First-principles data

Calculations on the (100) surface of Ti4Co in I4/m (14.0 Å film) with r2SCAN meta-GGA yield a mean distance to the nearest neighbour of 2.516 Å, a distance between the film's outermost nuclei of 13.14 Å and a shortest distance between two atoms of 2.404 Å.
With rVV10, we obtain for an isolated sheet of SnGeSe2 in P2_1/c (1 layer) (remark: doubtful: it relaxed to a cell whose proportions differ from the given one's by over 8%) a cleavage energy of 0.52 J/m2.
With r2SCAN meta-GGA, we obtain for a Ti_i× center in Mg6TiO8 in Fm-3m (30-atom cell) a largest shift of a host atom of 2.927 Å.
Calculations on Cs2GeBr4ClI in I4mm with DFT-LDA (remark: doubtful: it includes the strain energy of another functional's geometry) yield an energy of mixing from Cs2GeCl5I and Cs2GeBr5I in the I4mm structure of 3.021 meV/atom.